Calculated properties

According to r2SCAN, a Ga atom (bonded to 5 O; 3.36 Å from the defect) at an O vacancy holding one H (charge +1; as H on metal; the missing O was bonded to 3 In; nearest metals In at 2.1 Å, In at 2.1 Å, In at 2.2 Å, Zn at 2.9 Å and Ga at 3.4 Å) in a-InGaZnO₄ cooled at a rate of 3 × 10¹² K/s (remark: not checked against measurements; a learned potential made the glass; without the cell's charged background, about 0.2 eV higher per unit of positive charge; with the core hole its sign may differ) has a Ga 1s binding energy shift in the initial-state approximation, relative to the Ga mean in the pristine film of 0.35 eV and an initial-state ΔBE(Ga 1s) vs. the same atom without the defect of 0.12 eV.